{"formula": "Ni3Fe", "sg": "Pmmn", "lab value": "Fe0.25Ni0.75 (Pm-3m): saturation moment per atom = 1.22 μB (single crystal, 300 K, atomically ordered, volume magnetization)", "xc": "PW91", "net magnetic moment μ [μ_B/atom]": 1.13}